Simulation summary

1. HF on a clean silicon (100) surface, p(2×2) reconstruction with asymmetric (buckled) dimers, coverage 0.85 per nm², intact: RPA@PBEsol//r2SCAN+rVV10 (remark: not checked against measurements; at best metastable, as a reacted form is lower in r2SCAN+rVV10) adsorbate binding energy Eb (more negative = stronger binding) -0.12 eV
2. perovskite SrHfO₃ with 1 Y substituting for Hf and 1 H interstitial per 8 formula units, lowest arrangement found, stress-free, space group P1, pseudocubic axes a ≤ b ≤ c: LDA (remark: the same calculation in PBEsol on the r2SCAN+rVV10 structure missed its lab check) clamped-ion permittivity ε∞,a 4.40, ion-clamped dielectric constant along b 4.31, optical permittivity ε∞ along c 4.41
3. Ta(NH)I adsorbed on the N termination of epsilon-TaN(101̄1): rev-vdW-DF2 shortest interfacial Ta–N bond, adsorbate Ta to surface N 2.06 Å, shortest bond from adsorbate Ta to surface Ta 2.77 Å, shortest interfacial N–Ta bond, adsorbate N to surface Ta 2.15 Å, d_Ta–I of the adsorbed species 2.68 Å, d_Ta–N of the adsorbed species 2.03 Å, d_N–H of the adsorbed species 1.03 Å
4. the gas-phase reaction PH2(tBu) → PH2 + tBu: r2SCAN-D4//PBE0-D3(BJ) bond dissociation energy at 298 K (as an enthalpy) 241.5 kJ mol⁻¹
5. O vacancy with two H inside, in amorphous InZnO (cation ratio In:Zn = 1:5): DD-PBE0 (remark: a learned potential made the glass; not checked against measurements) SD over sites of the vacancy-filling reaction energy per H atom, H₂ gas as source, charge 0 before and 0 after filling, EF = E_CBM 0.14 eV, SD over sites of the vacancy-filling reaction energy per H atom, H₂ gas as source, charge +2 before and 0 after filling, EF = E_CBM 0.20 eV
6. organosilicate glass (SiCOH) with one methyl group to three Si (modelled as Si30C10O55H30), reaction Si-CH3 + H2O → Si-OH + CH4 of one molecule with one Si-CH3 bond, at one 1.83 Å bond picked as typical, with the attacked Si bonded to 3 O and 1 C, and the leaving C to 3 H and 1 Si at angles of 110°, 111° and 111° to the bond, in the product: r2SCAN+rVV10 (remark: the glass is a bond-switching model) Bader effective charge of the Si being attacked 3.26 e, Bader charge q of the O from the incoming molecule -1.46 e
7. beta-Ga₂O₃ (C2/m), nitrogen–nitrogen defect pair (NO–NO), charge +1, spin 1/2, on the O site with 3 Ga at a mean 1.87 Å and the O site with 3 Ga at a mean 1.87 Å, about C2h symmetry, nucleus: N with 1 N at 1.37 Å and 3 Ga at 1.97 to 2.30 Å, part of the defect and with the most spin, mean of 2 alike: DD-PBE0 on HSE06 geometries (remark: this charge is never the stable one) ¹⁴N isotropic hyperfine coupling constant 16.3 MHz, b(¹⁴N) in A∥ = a + 2b 20.3 MHz, ¹⁴N nuclear quadrupole coupling constant -3.82 MHz, net spin within the atom's Voronoi cell 0.386 electrons
8. InGaZnO₄ in a low-density amorphous state at 4.75 g/cm³, O atom (neighbours In at 2.06 Å (which has 3 O), Ga at 2.12 Å (5 O), In at 2.15 Å (6 O), In at 2.34 Å (5 O); 3.04 Å from the defect) at an O vacancy (charge +1; the missing O was bonded to 1 In, 1 Ga and 1 Zn; nearest metals In at 1.8 Å, Zn at 2.0 Å, Ga at 2.8 Å, In at 3.6 Å and Zn at 4.0 Å): HSE06 on r2SCAN geometries (remark: not checked against measurements; a learned potential made the glass; this form is never the stable one in HSE06) isotropic ¹⁷O hyperfine constant a_iso -31.0 MHz, smallest-magnitude principal value of the ¹⁷O hyperfine tensor -17.8 MHz, intermediate-magnitude principal value of the ¹⁷O hyperfine tensor -18.1 MHz, largest-magnitude principal value of the ¹⁷O hyperfine tensor -57.1 MHz